Simulation summary

Q: What does r2SCAN on HSE06 geometries give for C on O's site next to interstitial Cu in alpha-Al2O3 [R-3c] (charge +1, spin 1, about C1 symmetry)?
A: The spin population summed over all Al atoms is 0.13 electrons, the spin population summed over all C atoms is 0.93 electrons, the spin population summed over all Cu atoms is 0.50 electrons and the spin population summed over all O atoms is 0.43 electrons.

Task: estimate the PBEsol on HSE06 geometries result for the Ti_Al-S_N associate in w-AlN (q = 0, S = 1, approx. C3v).
Answer: spin population summed over all Al atoms 0.32 electrons, spin population summed over all N atoms 0.27 electrons, spin population summed over all S atoms 0.09 electrons and spin population summed over all Ti atoms 1.32 electrons